Calculated properties

| compound | space group | functional | remark | excess enthalpy over a mechanical mixture of R3̄m PdPbF₆ and R3̄m PdSnF₆ [meV/atom] |
|---|---|---|---|---|
| rhombohedral F12 Pb1 Pd2 Sn1 | R3̄m | HSE06 hybrid DFT | doubtful: the cell and its end members may not have kept one structure | -0.237 |